formula, system, method, remark, result
ethanol vapor adsorbed on unpassivated Ru(0001), 0.99 intact molecules per nm², vdW-DF2, the same calculation in r2SCAN+rVV10 missed its lab check, adsorption energy (negative if bound) -0.63 eV
"SiMe3(OMe) adsorbed on 4H-SiC(0001), with one OH on each top Si atom", 1.02 intact molecules per nm², ωB97M-V//r2SCAN+rVV10, not checked against measurements; an idealized termination, adsorption energy (negative if bound) -0.59 eV
EtOH adsorbed on β-Si3N4(0001) with 6.0 F and 6.0 NH per nm², "coverage 0.67 per nm², intact", RPBE-D3//r2SCAN+rVV10, not checked against measurements, adsorption energy (negative if bound) -0.51 eV
CH₃ on acac-precovered Rh(111) (1.9 acac/nm²), "1.57 nm² cell, acac: acetylacetonate", rev-vdW-DF2, this method missed its lab check on clean surfaces, adsorption energy E_ads (negative = bound) -2.11 eV
HfF₄ adsorbed on diamond(100)-(2×1) with one H on each dimer atom, 0.99 intact molecules per nm², rev-vdW-DF2//r2SCAN+rVV10, not checked against measurements, adsorption energy (negative if bound) -0.23 eV
AlCl₃ on the α-cristobalite SiO₂(101) facet with 4.9 OCH₃ moieties per nm², 0.61 intact molecules per nm², ωB97M-V//r2SCAN+rVV10, "not checked against measurements; counts from the monomer, though the vapour can be largely dimers; at best metastable, as a reacted form is lower in r2SCAN+rVV10", adsorption energy (negative if bound) -1.70 eV
"CoSi(100) slab, Co/Si-terminated, with adsorbed atomic F", -, optB88-vdW//rev-vdW-DF2, the same calculation in rev-vdW-DF2 missed its lab check, adsorption energy E_ads (negative = bound) -5.02 eV; reaction energy of formation from gaseous HF and gaseous H₂ -1.22 eV
adsorbed BH₂F on Mo(110), -, rev-vdW-DF2, this method missed its lab check, "adsorption energy E_ads (negative = bound) -2.05 eV; E_form (ref. BH₃(g), HF(g), H₂(g)) -3.48 eV"